Calculated properties

1. amorphous In-Ga-Zn-O (In:Ga:Zn = 1:3:6), O atom (bonded to 3 Zn; 2.68 Å from the defect) at an O vacancy (charge +2; the missing O was bonded to 1 Ga and 3 Zn; nearest metals Zn at 2.2 Å, Ga at 2.5 Å, Zn at 2.6 Å, Zn at 2.7 Å and Zn at 3.4 Å): r2SCAN meta-GGA (remark: such values missed their lab check; a learned potential made the glass) electric quadrupole coupling constant C_Q of the O-17 nucleus 4.30 MHz, EFG asymmetry parameter η 0.53
2. reduced-density amorphous InGaZnO4 (ρ = 5.24 g cm⁻³), O atom (bonded to 1 In, 1 Ga and 1 Zn; to 1 In, 1 Ga and 2 Zn without the defect; 2.75 Å from the defect) at an O vacancy holding one H (charge -1; as H on metal; the missing O was bonded to 1 In, 2 Ga and 1 Zn; nearest metals Zn at 1.6 Å, In at 2.0 Å, Ga at 2.3 Å, In at 3.2 Å and Ga at 3.4 Å): HSE06 on r2SCAN geometries (remark: such values missed their lab check; a learned potential made the glass; it may ionize in a larger cell; metals trap two of the electrons, and in HSE06 such forms are almost never as stable as charge +1) electric quadrupole coupling constant C_Q of the O-17 nucleus 5.38 MHz
3. amorphous In2O3, O atom (bonded to 3 In at 2.08 to 2.12 Å), defect-free, quenched sample 3: r2SCAN meta-GGA (remark: such values missed their lab check; a learned potential made the glass) electric quadrupole coupling constant C_Q of the O-17 nucleus 4.87 MHz, EFG asymmetry parameter η 0.53
4. amorphous oxide of In and Ga in the atomic ratio 1:5, O atom (bonded to 1 In and 2 Ga at 1.81 to 2.16 Å), defect-free, melt-quenched sample 1: HSE06 on r2SCAN geometries (remark: such values missed their lab check; a learned potential made the glass) electric quadrupole coupling constant C_Q of the O-17 nucleus 6.47 MHz
5. amorphous In-Ga-Zn oxide (In:Ga:Zn = 5:1:6), O atom (bonded to 2 In and 2 Zn at 1.90 to 2.24 Å), defect-free, quenched sample 4: LAK on r2SCAN geometries (remark: such values missed their lab check; a learned potential made the glass) electric quadrupole coupling constant C_Q of the O-17 nucleus 3.64 MHz
6. amorphous In-Ga-Zn-O (In:Ga:Zn = 1:3:2), O atom (bonded to 1 In and 2 Ga; 2.41 Å from the defect) at an O vacancy holding one H (charge +1; as H on metal; the missing O was bonded to 1 In, 1 Ga and 1 Zn; nearest metals Zn at 1.7 Å, Ga at 2.0 Å, In at 2.6 Å, Ga at 3.1 Å and Ga at 3.2 Å): LAK on r2SCAN geometries (remark: such values missed their lab check; a learned potential made the glass) electric quadrupole coupling constant C_Q of the O-17 nucleus 4.95 MHz
7. amorphous In-Ga-Zn oxide (In:Ga:Zn = 1:1:2), O atom (bonded to 1 In, 1 Ga and 1 Zn at 1.86 to 2.23 Å), defect-free, quenched sample 1: r2SCAN meta-GGA (remark: such values missed their lab check; a learned potential made the glass) electric quadrupole coupling constant C_Q of the O-17 nucleus 4.96 MHz, EFG asymmetry parameter η 0.37
8. amorphous In-Ga-Zn-O (In:Ga:Zn = 4:2:3), O atom (bonded to 2 In, 1 Ga and 1 Zn; 3.45 Å from the defect) at interstitial H (charge +1; as a hydroxyl; nearest metals Zn at 2.5 Å, Zn at 2.5 Å, In at 2.5 Å, Ga at 2.8 Å and Ga at 2.8 Å): LAK on r2SCAN geometries (remark: such values missed their lab check; a learned potential made the glass; the sign means little, as η is near 1) electric quadrupole coupling constant C_Q of the O-17 nucleus -2.28 MHz
9. amorphous oxide of Ga and Zn in the atomic ratio 2:1, O atom (of a hydroxyl; neighbours Ga at 1.98 Å (which has 4 O), Zn at 2.04 Å (4 O), Zn at 2.05 Å (4 O); H at 0.974 Å; 0.97 Å from the defect) at an O vacancy holding two H (charge +2; as one H on metal and a hydroxyl; the missing O was bonded to 3 Ga; nearest metals Ga at 1.6 Å, Ga at 2.0 Å, Ga at 2.3 Å, Zn at 3.1 Å and Ga at 3.2 Å): HSE06 on r2SCAN geometries (remark: such values missed their lab check; a learned potential made the glass) electric quadrupole coupling constant C_Q of the O-17 nucleus -5.94 MHz, EFG asymmetry parameter η 0.69
10. amorphous In-Ga-Zn-O (In:Ga:Zn = 2:2:1), O atom (bonded to 2 In and 1 Ga at 1.95 to 2.13 Å), defect-free, melt-quenched sample 8: r2SCAN with semicore states (remark: such values missed their lab check; a learned potential made the glass) electric quadrupole coupling constant C_Q of the O-17 nucleus 3.08 MHz
11. amorphous In-Ga-Zn-O (In:Ga:Zn = 3:1:2), O atom (bonded to 1 In, 1 Ga and 1 Zn at 1.83 to 2.07 Å), defect-free, melt-quenched sample 1: LAK on r2SCAN geometries (remark: such values missed their lab check; a learned potential made the glass) electric quadrupole coupling constant C_Q of the O-17 nucleus 4.52 MHz
12. amorphous In-Ga-Zn oxide (In:Ga:Zn = 1:2:1), O atom (bonded to 2 Ga and 1 Zn; to 3 Ga without the defect; 2.60 Å from the defect) at an O vacancy holding one H (charge -1; as H on metal; the missing O was bonded to 3 Ga; nearest metals Ga at 1.4 Å, Zn at 2.0 Å, Ga at 2.3 Å, Zn at 3.0 Å and Ga at 3.2 Å): HSE06 on r2SCAN geometries (remark: such values missed their lab check; a learned potential made the glass; metals trap two of the electrons, and in HSE06 such forms are almost never as stable as charge +1) electric quadrupole coupling constant C_Q of the O-17 nucleus 4.59 MHz
13. amorphous In-Ga-Zn-O (In:Ga:Zn = 3:2:1), O atom (bonded to 3 In and 1 Zn; 3.55 Å from the defect) at interstitial H (charge -1; as a hydroxyl; nearest metals Ga at 2.4 Å, Zn at 2.6 Å, In at 2.7 Å, Ga at 2.8 Å and In at 2.9 Å): LAK on r2SCAN geometries (remark: such values missed their lab check; a learned potential made the glass; it may ionize in a larger cell; metals trap two of the electrons, and in HSE06 such forms are almost never as stable as charge +1) electric quadrupole coupling constant C_Q of the O-17 nucleus 2.88 MHz
14. amorphous In-Ga-Zn oxide (In:Ga:Zn = 2:1:1), O atom (bonded to 1 In and 3 Zn at 2.04 to 2.11 Å), defect-free, quenched sample 2: LAK on r2SCAN geometries (remark: such values missed their lab check; a learned potential made the glass) electric quadrupole coupling constant C_Q of the O-17 nucleus 3.38 MHz
15. amorphous In-Zn oxide (In:Zn = 1:1), O atom (bonded to 3 In and 1 Zn; 3.52 Å from the defect) at an O vacancy holding two H (charge +2; as one H on metal and a hydroxyl; the missing O was bonded to 4 In; nearest metals In at 2.0 Å, In at 2.1 Å, In at 2.4 Å, In at 2.6 Å and In at 3.5 Å): HSE06 on r2SCAN geometries (remark: such values missed their lab check; a learned potential made the glass) electric quadrupole coupling constant C_Q of the O-17 nucleus 2.88 MHz
16. amorphous In-Ga-Zn oxide (In:Ga:Zn = 5:1:3), O atom (bonded to 3 In; 3.98 Å from the defect) at an O vacancy (charge +2; the missing O was bonded to 3 In and 1 Zn; nearest metals Zn at 2.1 Å, In at 2.5 Å, In at 2.8 Å, In at 2.9 Å and Zn at 3.2 Å): HSE06 on r2SCAN geometries (remark: such values missed their lab check; a learned potential made the glass; includes a lasting rearrangement of the glass) electric quadrupole coupling constant C_Q of the O-17 nucleus 5.17 MHz
17. amorphous oxide of In and Ga in the atomic ratio 3:1, O atom (bonded to 4 In at 2.13 to 2.29 Å), defect-free, melt-quenched sample 2: r2SCAN with semicore states (remark: such values missed their lab check; a learned potential made the glass) electric quadrupole coupling constant C_Q of the O-17 nucleus -2.56 MHz
18. amorphous In-Ga oxide (In:Ga = 1:1), O atom (bonded to 2 In and 2 Ga; 3.34 Å from the defect) at an O vacancy (charge 0; the missing O was bonded to 3 In and 1 Ga; nearest metals Ga at 1.8 Å, In at 1.8 Å, In at 2.2 Å, In at 2.5 Å and Ga at 3.3 Å): HSE06 on r2SCAN geometries (remark: such values missed their lab check; a learned potential made the glass) electric quadrupole coupling constant C_Q of the O-17 nucleus 2.91 MHz
19. amorphous Ga-Zn oxide (Ga:Zn = 1:2), O atom (bonded to 2 Ga and 1 Zn; to 2 Ga and 2 Zn without the defect; 2.34 Å from the defect) at interstitial H (charge +1; as a hydroxyl; nearest metals Zn at 2.5 Å, Zn at 2.5 Å, Zn at 2.7 Å, Zn at 2.9 Å and Zn at 3.2 Å): LAK on r2SCAN geometries (remark: such values missed their lab check; a learned potential made the glass; includes a lasting rearrangement of the glass; the sign means little, as η is near 1) electric quadrupole coupling constant C_Q of the O-17 nucleus -3.32 MHz
20. amorphous In-Ga-Zn-O (In:Ga:Zn = 4:1:1), O atom (bonded to 3 In; 3.11 Å from the defect) at an O vacancy (charge 0; the missing O was bonded to 3 In and 1 Zn; nearest metals Zn at 1.9 Å, In at 2.0 Å, In at 2.1 Å, In at 2.3 Å and In at 3.7 Å): HSE06 on r2SCAN geometries (remark: such values missed their lab check; a learned potential made the glass; it may ionize in a larger cell) electric quadrupole coupling constant C_Q of the O-17 nucleus 5.13 MHz
21. amorphous In-Zn oxide (In:Zn = 1:5), O atom (bonded to 3 Zn; 2.78 Å from the defect) at an O vacancy holding one H (charge -1; as H on metal; the missing O was bonded to 4 Zn; nearest metals Zn at 1.8 Å, Zn at 1.9 Å, Zn at 2.2 Å, Zn at 2.8 Å and Zn at 3.4 Å): LAK on r2SCAN geometries (remark: such values missed their lab check; a learned potential made the glass; it may ionize in a larger cell; metals trap two of the electrons, and in HSE06 such forms are almost never as stable as charge +1) electric quadrupole coupling constant C_Q of the O-17 nucleus 2.98 MHz
22. amorphous In-Ga-Zn-O (In:Ga:Zn = 2:1:2), O atom (bonded to 1 In, 1 Ga and 1 Zn; 3.75 Å from the defect) at interstitial H (charge -1; as a hydroxyl; nearest metals Zn at 2.3 Å, Ga at 2.5 Å, Ga at 2.5 Å, Zn at 2.6 Å and Zn at 2.8 Å): LAK on r2SCAN geometries (remark: such values missed their lab check; a learned potential made the glass; metals trap two of the electrons, and in HSE06 such forms are almost never as stable as charge +1) electric quadrupole coupling constant C_Q of the O-17 nucleus 3.90 MHz
23. amorphous In-Ga oxide (In:Ga = 2:1), O atom (bonded to 3 In and 1 Ga; 3.60 Å from the defect) at interstitial H (charge -1; as H on metal; nearest metals In at 1.8 Å, In at 2.2 Å, Ga at 2.3 Å, In at 2.6 Å and Ga at 3.5 Å): LAK on r2SCAN geometries (remark: such values missed their lab check; a learned potential made the glass; usually not the lowest form at this charge) electric quadrupole coupling constant C_Q of the O-17 nucleus -3.62 MHz
24. amorphous oxide of Ga and Zn in the atomic ratio 1:5, O atom (bonded to 3 Zn at 1.93 to 1.96 Å), defect-free, melt-quenched sample 1: HSE06 on r2SCAN geometries (remark: such values missed their lab check; a learned potential made the glass) electric quadrupole coupling constant C_Q of the O-17 nucleus 4.46 MHz
25. amorphous Ga2O3 (a-Ga2O3), O atom (bonded to 3 Ga at 1.85 to 2.01 Å) (the lower in coupling of 2 such), defect-free, melt-quenched sample 2: HSE06 on r2SCAN geometries (remark: such values missed their lab check; a learned potential made the glass; the sign means little, as η is near 1) electric quadrupole coupling constant C_Q of the O-17 nucleus -3.90 MHz
26. amorphous In-Ga-Zn-O (In:Ga:Zn = 1:1:4), O atom (bonded to 2 In and 1 Zn; 3.92 Å from the defect) at interstitial H (charge +1; as a hydroxyl; nearest metals Zn at 2.3 Å, Zn at 2.4 Å, Zn at 2.5 Å, Zn at 2.6 Å and In at 2.7 Å): HSE06 on r2SCAN geometries (remark: such values missed their lab check; a learned potential made the glass) electric quadrupole coupling constant C_Q of the O-17 nucleus 6.36 MHz